Simulation summary

Crystal & System & Theory & Remark & Shortest Co–Cu interatomic distance [Å] & Expansion normal to the boundary relative to the clean boundary [Å] \\
\hline
Co at the Σ9 (111)/(-1-15)[1-10] asymmetric tilt grain boundary in fcc Cu & substituting for Cu, 1.0 solute atoms per nm² & DFT (r2SCAN) & a lower structure may exist; the solute's site lies off the boundary plane & 2.43 & 0.01 \\